Calculated properties

DFT-r2SCAN run on Al2Hg3S6 (#146) finished: formation enthalpy = -0.66 eV/atom
SevenNet-l3i5 (machine-learned potential) run on Sn6Cr2Mo (#21) finished: formation enthalpy = 0.33 eV/atom